Calculated properties

Q: What does r2SCAN+rVV10 give for a C atom (in C4F2; bonded to F and 2 C, and to Ta of the surface) of reacted hexafluorobutadiene (split into 4 × F (on Ta) and C4F2 (on Ta)) on bare Ta(110) (coverage 0.81 per nm²) (remark: other products may be lower)?
A: The d_C-F is 1.35 angstrom, the shortest C-C bond distance is 1.39 angstrom, the maximum C–C bond length is 1.44 angstrom, the adsorbate–substrate bond distance d(C–Ta) is 2.34 angstrom and the height above the topmost non-hydrogen atom of the adsorbate-free surface is 2.1 angstrom.